DFT results

According to rVV10+SOC, α-O (C2/m) has a theoretical energy gap of 1.19 eV.

At the HISS+SOC level, BeCd₃Se₄ (I4̄2m) shows a theoretical energy gap of 2.27 eV.